Calculated properties

Si-I, Y_i defect, charge +1, spin 1, about C3v symmetry, nucleus: Si with 4 Si at 2.34 to 2.36 Å, 4.55 Å from the atom with the most spin, mean of 6 alike
functional: PBEsol on HSE06 geometries
remark: the ground state is unsure; the isotropic part lacks core polarization
isotropic HFCC of ²⁹Si: -14.1 MHz
silicon-29 dipolar hyperfine coupling constant (A∥ − A_iso)/2: -0.07 MHz